r2SCAN with semicore states run on Ga2O3 in the amorphous phase, O atom (bonded to 3 Ga at 1.86 to 1.94 Å), quenched structure 5, no defects (remark: such values missed their lab check; a learned potential made the glass) finished: ¹⁷O quadrupolar coupling constant C_Q = 5.45 MHz